Compound, System, Theory, Remark, Internuclear separation at closest approach for E = 300 eV [Å], Internuclear separation at closest approach for E = 1000 eV [Å], Internuclear separation at closest approach for E = 3000 eV [Å]
Ru + Pb system (two neutral atoms in free space), "lowest electronic state found, head-on collision, by centre-of-mass energy", scalar-relativistic PBE0, not checked against measurements, 1.000, 0.750, 0.550